At the HSE06 level, a (100)-oriented Li2TlAsS4 surface (I-42m) (9.9 Å thick) shows a γ_surf of 0.23 J m-2.

At the MACE-MPA-0 (machine-learned potential) level, a (001)-oriented LaAuZn2 surface (Cmcm) (6.8 Å thick) shows a γ_surf of 0.90 J m-2.